r2SCAN+rVV10 run on monoclinic (P21/c) Hf0.25Zr0.75O2 with Si on 3.12% of the cation sites, stress-free, one quasi-random Zr24Hf7SiO64 cell (remark: not checked against measurements) finished: energy relative to the polar Pca21 phase = -34.6 meV per formula unit
r²SCAN run on monoclinic (P21/c) ZrO2 with Sc on 6.25% of the cation sites and W on 3.12% of the cation sites, stress-free, one quasi-random Zr29Sc2WO64 cell (remark: not checked against measurements) finished: energy relative to the polar Pca21 phase = -48.9 meV per formula unit